Computed values

| formula | system | method | remark | vertical trap level ET − EV(a-InGa3Zn2O8) for charge +1 → +2 [eV] | mass-weighted structural difference between the equilibrium geometries in charge states +2 and +1 [amu^½ Å] |
|---|---|---|---|---|---|
| oxygen vacancy near the a-HfO2/a-InGa3Zn2O8 interface | distance to interface 1 = 4.4 Å, in a-HfO2, Hf coordination number 3 | hybrid DFT (HSE06) | one site in one model; one charge is only metastable; the defect moves or rebonds away from this site; a lower structure may be missing; this method missed its lab check; includes rebonding | 3.15 | 12.2 |